Simulation summary

Q: What does HSE06 + spin-orbit coupling give for In0.375Ga0.625As/In0.6875Al0.3125As0.0625P0.9375 on In0.375Ga0.625As(001)?
A: The conduction-band edge of In0.6875Al0.3125As0.0625P0.9375 above that of In0.375Ga0.625As is 0.650 eV, the valence-band edge of In0.375Ga0.625As above that of In0.6875Al0.3125As0.0625P0.9375 is 0.525 eV, the computed E_g(In0.375Ga0.625As) is 0.743 eV and the computed E_g(In0.6875Al0.3125As0.0625P0.9375) is 1.92 eV.

Task: estimate the HSE06 + spin-orbit coupling result for Si/Ge1−xSnx (x = 0.09375) on a (001) Si0.72Ge0.28 substrate.
Answer: conduction-band edge of Ge0.90625Sn0.09375 above that of Si 0.503 eV, valence-band edge of Si above that of Ge0.90625Sn0.09375 -1.15 eV, computed E_g(Si) 0.940 eV and computed E_g(Ge0.90625Sn0.09375) 0.296 eV

Q: What does HSE06 + spin-orbit coupling give for MgS/ZnxMg1−xS (x = 0.0625) on a (001) GaAs substrate?
A: The conduction-band edge of Zn0.0625Mg0.9375S above that of MgS is -0.0620 eV, the valence-band edge of MgS above that of Zn0.0625Mg0.9375S is -0.0905 eV, the computed E_g(MgS) is 4.53 eV and the computed E_g(Zn0.0625Mg0.9375S) is 4.38 eV.

Q: What does HSE06 + spin-orbit coupling give for CdTe/MgTe on a (110) CdTe substrate?
A: The conduction-band edge of MgTe above that of CdTe is 0.954 eV, the valence-band edge of CdTe above that of MgTe is 0.671 eV, the computed E_g(CdTe) is 1.27 eV and the computed E_g(MgTe) is 2.89 eV.

Task: estimate the HSE06 + spin-orbit coupling result for In0.625Al0.1875Ga0.1875As/InxAl1−xAs (x = 0.25) on a (001) InP substrate.
Answer: conduction-band edge of In0.25Al0.75As above that of In0.625Al0.1875Ga0.1875As 0.668 eV, valence-band edge of In0.625Al0.1875Ga0.1875As above that of In0.25Al0.75As 0.229 eV, computed E_g(In0.625Al0.1875Ga0.1875As) 0.856 eV and computed E_g(In0.25Al0.75As) 1.75 eV

Task: estimate the a dielectric-dependent hybrid + spin-orbit coupling result for β-AlxIn1−xGaO3 (x = 0.75)/β-Al1.5In0.25Ga0.25O3 on a (−201) β-AlGaO3 substrate.
Answer: conduction-band edge of β-Al1.5In0.25Ga0.25O3 above that of β-Al0.75In0.25GaO3 0.533 eV, computed E_g(β-Al0.75In0.25GaO3) 5.64 eV and computed E_g(β-Al1.5In0.25Ga0.25O3) 6.39 eV

Task: estimate the HSE06 + spin-orbit coupling result for InAs1−xSbx (x = 0.1875)/AlSb on a (001) InAs substrate.
Answer: conduction-band edge of AlSb above that of InAs0.8125Sb0.1875 1.30 eV, valence-band edge of InAs0.8125Sb0.1875 above that of AlSb 0.00526 eV, computed E_g(InAs0.8125Sb0.1875) 0.112 eV and computed E_g(AlSb) 1.42 eV

Task: estimate the HSE06 + spin-orbit coupling result for In0.1875Ga0.8125As0.0625Sb0.9375/In0.1875Al0.6875Ga0.125As0.0625Sb0.9375 on a (001) GaSb substrate.
Answer: conduction-band edge of In0.1875Al0.6875Ga0.125As0.0625Sb0.9375 above that of In0.1875Ga0.8125As0.0625Sb0.9375 0.622 eV, valence-band edge of In0.1875Ga0.8125As0.0625Sb0.9375 above that of In0.1875Al0.6875Ga0.125As0.0625Sb0.9375 0.313 eV, computed E_g(In0.1875Ga0.8125As0.0625Sb0.9375) 0.380 eV and computed E_g(In0.1875Al0.6875Ga0.125As0.0625Sb0.9375) 1.32 eV

Task: estimate the HSE06 + spin-orbit coupling result for In0.875Ga0.125As/AlAs0.25Sb0.75 on In0.625Al0.375As(001).
Answer: conduction-band edge of AlAs0.25Sb0.75 above that of In0.875Ga0.125As 1.09 eV, valence-band edge of In0.875Ga0.125As above that of AlAs0.25Sb0.75 -0.123 eV, computed E_g(In0.875Ga0.125As) 0.362 eV and computed E_g(AlAs0.25Sb0.75) 1.33 eV

Q: What does HSE06 + spin-orbit coupling give for AlxGa1−xAs (x = 0.125)/InxAl1−xP (x = 0.1875) on a (001) GaAs substrate?
A: The conduction-band edge of In0.1875Al0.8125P above that of Al0.125Ga0.875As is -0.203 eV, the valence-band edge of Al0.125Ga0.875As above that of In0.1875Al0.8125P is 0.802 eV, the computed E_g(Al0.125Ga0.875As) is 1.44 eV and the computed E_g(In0.1875Al0.8125P) is 2.04 eV.

Q: What does a dielectric-dependent hybrid + spin-orbit coupling give for β-Al0.25In0.25Ga1.5O3/β-Al1.25In0.25Ga0.5O3 on β-AlIn0.5Ga0.5O3(−201)?
A: The conduction-band edge of β-Al1.25In0.25Ga0.5O3 above that of β-Al0.25In0.25Ga1.5O3 is 0.614 eV, the computed E_g(β-Al0.25In0.25Ga1.5O3) is 4.94 eV and the computed E_g(β-Al1.25In0.25Ga0.5O3) is 5.83 eV.

Q: What does HSE06 + spin-orbit coupling give for In0.5Ga0.5As/In0.5Al0.5As on InP(001)?
A: The conduction-band edge of In0.5Al0.5As above that of In0.5Ga0.5As is 0.501 eV, the valence-band edge of In0.5Ga0.5As above that of In0.5Al0.5As is 0.276 eV, the computed E_g(In0.5Ga0.5As) is 0.652 eV and the computed E_g(In0.5Al0.5As) is 1.43 eV.